Computed values

r²SCAN run on Ba2IrO4 in I4/mmm finished: R at λ = 450 nm = 15 %, R at λ = 550 nm = 18 %, R at λ = 633 nm = 14 %, R at λ = 650 nm = 14 %